Computed values

harmonic transition-state theory on RPBE//rev-vdW-DF2 run on scission of CH3N(CH)CH2* into CH3N(C)CH2* and H* on the (100) face of the δ phase of Ni2Si terminated by Ni (axes b < a < c) finished: log10 of the forward rate constant in s⁻¹ (200 °C) = 2.0, log10 of the forward rate constant in s⁻¹ (300 °C) = 3.9, log10 of the forward rate constant in s⁻¹ (400 °C) = 5.2, log10 of the backward rate constant in s⁻¹ (300 °C, per site at unit coverages) = 9.2
harmonic transition-state theory on optB88-vdW//rev-vdW-DF2 run on the reaction cyclo[C(CH2CH3)(O)CHCHCHCH]* + O* → cyclo[C(CH2CH3)(O)CHCCHCH]* + OH* on Ir(211) (remark: the same calculation in rev-vdW-DF2 missed its lab check on barriers) finished: log10 of the forward rate constant in s⁻¹ (200 °C, per site at unit coverages) = -8.4, log10 of the forward rate constant in s⁻¹ (300 °C, per site at unit coverages) = -4.7, log10 of the forward rate constant in s⁻¹ (400 °C, per site at unit coverages) = -2.1, log10 of the backward rate constant in s⁻¹ (300 °C, per site at unit coverages) = 1.4
harmonic transition-state theory on optB88-vdW//rev-vdW-DF2 run on the reaction HCHO* → CH2* + O* on Ru(10-11) (remark: the same calculation in rev-vdW-DF2 missed its lab check on barriers) finished: log10 of the forward rate constant in s⁻¹ (200 °C) = 6.7, log10 of the forward rate constant in s⁻¹ (300 °C) = 7.9, log10 of the forward rate constant in s⁻¹ (400 °C) = 8.7, log10 of the backward rate constant in s⁻¹ (300 °C, per site at unit coverages) = -0.5, log10 of the reaction probability per collision from the gas (300 °C) = 0.0
harmonic transition-state theory on RPBE//rev-vdW-DF2 run on reaction MoI* + H* → Mo* + HI* on Si-terminated hexagonal MoSi2(10-11) finished: log10 of the forward rate constant in s⁻¹ (200 °C, per site at unit coverages) = -10.7, log10 of the forward rate constant in s⁻¹ (300 °C, per site at unit coverages) = -6.3, log10 of the forward rate constant in s⁻¹ (400 °C, per site at unit coverages) = -3.3, log10 of the backward rate constant in s⁻¹ (300 °C, per site at unit coverages) = 12.3
harmonic transition-state theory on optB88-vdW//rev-vdW-DF2 run on reaction Mo((CH3)3CN)2(N(CH3)2)2* → Mo(CH3C(CH2)(CH3)N)((CH3)3CN)(N(CH3)2)2* + H* on Mo(110) precovered with 11.4 Si per nm², cell cross-section 1.75 nm^2 (remark: the same calculation in rev-vdW-DF2 missed its lab check on clean surfaces' barriers; the surface itself rearranges; may be too fast, as any rise to the separated fragments isn't counted) finished: log10 of the forward rate constant in s⁻¹ (200 °C) = -2.0, log10 of the forward rate constant in s⁻¹ (300 °C) = 0.6, log10 of the forward rate constant in s⁻¹ (400 °C) = 2.4
harmonic transition-state theory on optB88-vdW//rev-vdW-DF2 run on surface dissociation step CHNH* + * → CNH* + H* on Al/Co-terminated CoAl(110) (remark: the same calculation in rev-vdW-DF2 missed its lab check on barriers) finished: log10 of the forward rate constant in s⁻¹ (200 °C) = 3.6, log10 of the forward rate constant in s⁻¹ (300 °C) = 5.3, log10 of the forward rate constant in s⁻¹ (400 °C) = 6.5, log10 of the backward rate constant in s⁻¹ (300 °C, per site at unit coverages) = 3.3
harmonic transition-state theory on r2SCAN+rVV10//rev-vdW-DF2 run on reaction Cu(hfac)* → Cu* + hfac* on Al-terminated θ-CuAl2(001), hfac: hexafluoroacetylacetonate (remark: the same calculation in rev-vdW-DF2 missed its lab check on barriers; the surface itself rearranges; an earlier saddle may be higher) finished: log10 of the forward rate constant in s⁻¹ (200 °C) = 6.6, log10 of the forward rate constant in s⁻¹ (300 °C) = 7.5, log10 of the forward rate constant in s⁻¹ (400 °C) = 8.2, log10 of the backward rate constant in s⁻¹ (300 °C, per site at unit coverages) = 6.6
harmonic transition-state theory on r2SCAN+rVV10//rev-vdW-DF2 run on the reaction Al(CH3)ClF* → AlClF* + CH3* on Al/Rh-terminated RhAl(110) (remark: the same calculation in rev-vdW-DF2 missed its lab check on barriers) finished: log10 of the forward rate constant in s⁻¹ (200 °C) = 9.4, log10 of the forward rate constant in s⁻¹ (300 °C) = 9.9, log10 of the forward rate constant in s⁻¹ (400 °C) = 10.2, log10 of the backward rate constant in s⁻¹ (300 °C, per site at unit coverages) = 10.0, log10 of the reaction probability per collision from the gas (300 °C) = 0.0